Simulation summary

With HSE06 hybrid DFT, we obtain for As on Ga's site near the interface of Al2O3 on As-terminated In0.5Ga0.5As(001) (2.2 Å into the In0.5Ga0.5As from interface 2, the lower As-terminated (001) face of In0.5Ga0.5As against Al2O3, at a site bonded to 4 As) (remark: one site in one model; includes a wider rearrangement of the stack; this method missed its lab check; includes rebonding) a vertical charge transition level above the In0.5Ga0.5As VBM (charge +2 → +1) of 0.66 eV, a reorganization energy in the final charge state, q = +2 → +1 of 0.46 eV, a vertical charge transition level above the In0.5Ga0.5As VBM (charge +1 → +2) of -0.21 eV, a reorganization energy in the final charge state, q = +1 → +2 of 0.40 eV and a mass-weighted displacement ΔQ between charge states +2 and +1 of 17.2 amu^½ Å.